Q: What does LDA (CP2K, on a learned potential's structure, grid ry: 600, mesh ang: 28, transmission mesh ang: 130) give for the S-substituted (10-12) grain boundary of Ru (large-volume site)?
A: The specific GB resistivity γ is 0.706 fΩ m².

Task: estimate the LDA (CP2K, on a learned potential's structure, mesh ang: 28, transmission mesh ang: 130) result for the copper Σ5(310) boundary with an interstitial carbon impurity at site #2.
Answer: specific GB resistivity γ 0.614 fΩ m²

Q: What does r²SCAN (our DFT code, on a learned potential's structure, lead ang: 30, mesh ang: 28, transmission mesh ang: 130) give for Mo Σ3(111) with O_i at GB site 1?
A: The specific GB resistivity γ is 0.89 fΩ m².

Q: What does LDA (SIESTA, on a learned potential's structure, single-ζ) give for a Σ17(223) grain boundary in Cu with O in hole 1?
A: The specific GB resistivity γ is 0.475 fΩ m².

Task: estimate the LDA (CP2K, on a learned potential's structure) result for a (10-14) Ru GB with O solute in interstitial void 1.
Answer: specific GB resistivity γ 0.591 fΩ m²

Q: What does r²SCAN (our DFT code, on a learned potential's structure) give for Mo Σ9(221) GB (form II)?
A: The specific GB resistivity γ is 0.943 fΩ m².

Q: What does r²SCAN (our DFT code, on a learned potential's structure) give for the Σ3(112) GB in Cu with a vacancy at its large-volume site?
A: The specific GB resistivity γ is 0.126 fΩ m².

Q: What does LDA (SIESTA, on a learned potential's structure, basis: double-ζ polarised, mesh ang: 28, reach ang: 12, transmission mesh ang: 130) give for a (10-14) GB in Ru with interstitial O at site 1 and with C and S substituting for Ru at the expanded and compressed sites, respectively?
A: The specific GB resistivity γ is 0.897 fΩ m².

Q: What does LDA (CP2K, unrelaxed, basis: double-ζ polarised, mesh ang: 28, reach ang: 12, transmission mesh ang: 130) give for a (11-22) boundary between two Ru grains?
A: The specific GB resistivity γ is 0.401 fΩ m².

Q: What does LDA (CP2K, on a learned potential's structure) give for Mo Σ5(310) GB + S_i (site 1) + S_i (site 2)?
A: The specific GB resistivity γ is 1.845 fΩ m².

Task: estimate the r²SCAN (CP2K, on a learned potential's structure, mesh ang: 28, transmission mesh ang: 130) result for a (11-23) GB in Ru (configuration 2) with interstitial C at site 1.
Answer: specific GB resistivity γ 0.649 fΩ m²

Q: What does r²SCAN (our DFT code, on a learned potential's structure, cutoff ev: 500, lead ang: 26, mesh ang: 30, transmission mesh ang: 130) give for a Σ13(320) grain boundary in Cu with S for its roomy atom?
A: The specific GB resistivity γ is 0.733 fΩ m².